First-principles data

| Crystal | Symmetry | Method | Result |
|---|---|---|---|
| magnesium hexafluorogermanate | P-31c, trigonal | r2SCAN | median energy of the optical transitions 16.14 eV |
| Zn4S2SeTe | Ama2, orthorhombic | PET-OMAD-S (machine-learned potential) | transverse speed of sound in a polycrystal 2.359 km/s; elastic Debye temperature 279.9 K |
| Mn3Pb3Se5Te | P3m1, trigonal | PBEsol | net magnetic moment 1.2 μB/atom |
| Cs2IrF6 | Fm-3m | LAK | density of states within about 0.2 eV of the Fermi level 0.904 states/eV per atom; spin polarisation near the Fermi level -100 %; largest spin moment on one atom 0.724 μB |